Calculated properties

Compound & Symmetry & Theory & Remark & Result \\
\hline
Li3AgBr2 & #139 & DFT (PBEsol) & - & hole conductivity effective mass (directional harmonic mean) 0.061 m_e; VRH shear modulus G 14.69 GPa; Young's modulus E in the Hill approximation 37.13 GPa; C11 47.66 GPa; C12 22.84 GPa \\
HfPbGe2O8 & Cmmm & DFT (PBEsol) & - & hole conductivity effective mass (directional harmonic mean) 1.569 m_e; VRH shear modulus G 94.86 GPa; Young's modulus E in the Hill approximation 246.3 GPa; Poisson's ratio νH in the Hill approximation 0.298; vL (polycrystal) 6.392 km/s \\
zinc cyanamide & #166 & OFR2 & doubtful & hole conductivity effective mass (directional harmonic mean) 0.848 m_e \\
HfPt2S2Se4 & #12 & r²SCAN+D3(BJ) & - & hole conductivity effective mass (directional harmonic mean) 0.847 m_e \\
CaGaAlS4 & #125 & r²SCAN+rVV10+SOC & - & hole conductivity effective mass (directional harmonic mean) 0.781 m_e \\
Ba2CaPbSe4 & #10 & r²SCAN+rVV10 & doubtful & hole conductivity effective mass (directional harmonic mean) 0.594 m_e \\
K2MgCdP2 & P-4m2 & rMGGAC & doubtful & hole conductivity effective mass (directional harmonic mean) 0.694 m_e \\
Be4CdS5 & #119 & DFT (PBEsol) & - & hole conductivity effective mass (directional harmonic mean) 0.607 m_e; VRH shear modulus G 47.51 GPa; Young's modulus E in the Hill approximation 120.9 GPa; C11 161.1 GPa; C12 32.21 GPa \\
BaCa2I2Br4 & #5 & DFT (r2SCAN) & doubtful & hole conductivity effective mass (directional harmonic mean) 3.262 m_e \\
Ge2Sn2TeSSe2 & Cm & vdW-DF-cx & doubtful: the gap is so narrow that the bands may be inverted & hole conductivity effective mass (directional harmonic mean) 0.184 m_e \\
Mo2SSeTe2 & #160 & r²SCAN+rVV10 & - & hole conductivity effective mass (directional harmonic mean) 1.088 m_e \\
LiCNS & #160 & DFT-LDA & - & hole conductivity effective mass (directional harmonic mean) 1.199 m_e \\
SnGeSi2O8 & #12 & DFT (PBEsol) & - & hole conductivity effective mass (directional harmonic mean) 1.304 m_e; VRH shear modulus G 146.2 GPa; Young's modulus E in the Hill approximation 367.3 GPa; Poisson's ratio νH in the Hill approximation 0.256; vL (polycrystal) 8.918 km/s \\
Cd2ZnHgTe4 & #6 & mBJ & - & hole conductivity effective mass (directional harmonic mean) 0.301 m_e \\
NaKAuP & #40 & BEEF-vdW & - & hole conductivity effective mass (directional harmonic mean) 0.773 m_e \\
In4GaP4As & #119 & DFT-LDA & - & hole conductivity effective mass (directional harmonic mean) 0.083 m_e \\